{"formula": "Bi2GeTeO8", "sg": "I-4", "xc": "r2SCAN", "crystallographic density Dx [g/cm3]": 7.88, "ΔE vs. competing phases [meV per atom]": 104, "atomization energy per atom [eV per atom]": 4.09}
{"formula": "orthorhombic ordered Cs1.75Li0.25PtBr2Cl4", "sg": "No. 35", "xc": "HSEsol", "crystallographic density Dx [g/cm3]": 4.35, "ΔE vs. competing phases [meV per atom]": 19}
{"formula": "monoclinic Cu5Ga5O10N2", "sg": "No. 10", "xc": "r2SCAN+U+rVV10", "crystallographic density Dx [g/cm3]": 5.29}
{"formula": "monoclinic KHf2TiN4", "sg": "No. 6", "xc": "r2SCAN", "crystallographic density Dx [g/cm3]": 8.21, "ΔE vs. competing phases [meV per atom]": 90, "atomization energy per atom [eV per atom]": 6.28, "DOS at the Fermi level [per eV per atom]": 0.20}